Simulation summary

CoPt4Ni3 in C2/m, neutral Ni vacancy (next to 2 Co, 4 Ni and 6 Pt), 24-atom cell; PBEsol; D(E) averaged from about 0.4 eV below to about 0.4 eV above E_F: 1.287 states/eV per atom; degree of spin polarisation around E_F: -51.28 %; cell spin magnetic moment: 14.92 μ_B; highest spin moment of any atom: 2.004 μ_B
HfZrMo₂Si₂ in Pmn2₁, no. 31; r2SCAN+SOC; D(E) averaged from about 0.4 eV below to about 0.4 eV above E_F: 0.421 states/eV per atom
Sc3Si2 in P4/mbm, As substituting for Si, 1 in 12; LDA; D(E) averaged from about 0.4 eV below to about 0.4 eV above E_F: 0.914 states/eV per atom
ZrPt2S2Te4 in P3m1, I substituting for S (site 2 of 2), 1 in 8; LDA; D(E) averaged from about 0.4 eV below to about 0.4 eV above E_F: 0.429 states/eV per atom
Ta₂Mo₂S₅Se₃ in P3m1, no. 156, S_Se (q = 0) defect (site 2 of 3), periodic cell with 48 atoms; LDA (remark: doubtful: the cells may differ in a second way, such as a distortion that only some of them made, so their differences needn't come from the stated change); D(E) averaged from about 0.4 eV below to about 0.4 eV above E_F: 0.359 states/eV per atom
Y₈ZnAl₂ in P1̄, no. 2, La_Y defect (next to 2 Al, 10 Y and 1 Zn), 1 out of 24; r2SCAN; D(E) averaged from about 0.4 eV below to about 0.4 eV above E_F: 0.962 states/eV per atom
D019 Ti₃Sn in P6₃/mmc, no. 194; r2SCAN; D(E) averaged from about 0.4 eV below to about 0.4 eV above E_F: 1.103 states/eV per atom
CrMnFeGa in F4̄3m, no. 216, W_Mn defect, 1 out of 8; HSE06; D(E) averaged from about 0.4 eV below to about 0.4 eV above E_F: 0.338 states/eV per atom
Y₂LuAu₅ in Amm2, no. 38; WC; D(E) averaged from about 0.4 eV below to about 0.4 eV above E_F: 0.547 states/eV per atom
Re₄CrSi₃ in I4/mcm, no. 140; r2SCAN+SOC; D(E) averaged from about 0.4 eV below to about 0.4 eV above E_F: 0.742 states/eV per atom
TiMnTe4 in P-3m1, Bi substituting for Ti, 1 in 4; r2SCAN+rVV10; D(E) averaged from about 0.4 eV below to about 0.4 eV above E_F: 0.375 states/eV per atom; degree of spin polarisation around E_F: 30.47 %; cell spin magnetic moment: 11.64 μ_B; highest spin moment of any atom: 3.728 μ_B
HfIr2Zn in Fm-3m, neutral Zn vacancy, 32-atom cell; r2SCAN+SOC (remark: doubtful); D(E) averaged from about 0.4 eV below to about 0.4 eV above E_F: 0.245 states/eV per atom
CuAl2-type iron distannide, Re_Fe defect, 1 out of 8; EV93 (remark: not the ground state); D(E) averaged from about 0.4 eV below to about 0.4 eV above E_F: 0.555 states/eV per atom; degree of spin polarisation around E_F: -23.87 %; cell spin magnetic moment: 12.98 μ_B; highest spin moment of any atom: 2.189 μ_B
L12 Ni3Sn in Pm-3m, Ti substituting for Sn, 25% Ti; PBEsol; D(E) averaged from about 0.4 eV below to about 0.4 eV above E_F: 0.745 states/eV per atom
Zr₈In₂C₃N₃ in P3̄m1, no. 164, Hf_Zr defect (next to 6 C), 1 out of 24; PBEsol (remark: doubtful); D(E) averaged from about 0.4 eV below to about 0.4 eV above E_F: 0.265 states/eV per atom
V₈Al₄CN₃ in P3̄m1, no. 164, Fe_Al defect (site 2 of 2), with 25% iron; LDA; D(E) averaged from about 0.4 eV below to about 0.4 eV above E_F: 0.717 states/eV per atom; degree of spin polarisation around E_F: -1.51 %; cell spin magnetic moment: 0.900 μ_B; highest spin moment of any atom: 1.325 μ_B